Calculated properties

We ran r²SCAN on the (0001) surface of Co15Mn2Sm2 (R-3m, #166) and found that its surface energy is 2.16 J/m².

When the (10-1) surface of Br4NaTl (P2_1/c, #14) is calculated with r²SCAN+rVV10, the surface energy is 0.19 J/m².

When the (111) surface of Cs2SbCl6 (I41/amd) is calculated with r²SCAN, the surface energy is 0.11 J/m².

We ran r²SCAN+rVV10 on the (001) surface of BiCsMn4Te3 (Amm2, #38) (remark: may be polar) and found that its surface energy is 0.34 J/m².

We ran r²SCAN on the (02-21) surface of CuIr2Ta9 (P-3c1, #165) and found that its surface energy is 2.88 J/m².

When the (310) surface of Mg4Si2O7(OH)2·H2O (Imm2, #44) is calculated with r²SCAN+rVV10 (remark: perhaps lowered by a distortion), the surface energy is 1.01 J/m².

When the (001) surface of AgF3H2 (C2/c, #15) is calculated with r²SCAN, the surface energy is 0.12 J/m².

We ran r²SCAN on the (001) surface of Ba7Ir6O19 (C2/m, #12) and found that its surface energy is 0.59 J/m².

We ran r²SCAN on the (310) surface of ringwoodite (Mg2O4Si) and found that its surface energy is 1.81 J/m².

When the (010) surface of La2MoO6 (P2_1/c, #14) is calculated with r²SCAN, the surface energy is 0.74 J/m².

When the (0001) surface of B2Be19C9 (P6_3mc, #186) is calculated with GGA-PBEsol, the surface energy is 1.65 J/m².

We ran r²SCAN+rVV10 on the (100) surface of HgK2Te2 (I-42d, #122) and found that its surface energy is 0.33 J/m².